Simulation summary

When H_Ir in the first atomic plane of stepped Ir(211) (H relaxed to one side of the vacancy, including the energy of vacancy formation) is calculated with r²SCAN+rVV10 on rescaled rev-vdW-DF2 geometries (remark: the same calculation in rev-vdW-DF2 missed its lab check on pure metals), the replacement energy of Ir by H, with ½ H2(g) as the H source and solid Ir as the Ir reservoir is -0.38 eV and the segregation energy E_seg with respect to the same type of site at a depth of 4.6 Å (negative if this site is favoured) is -2.32 eV.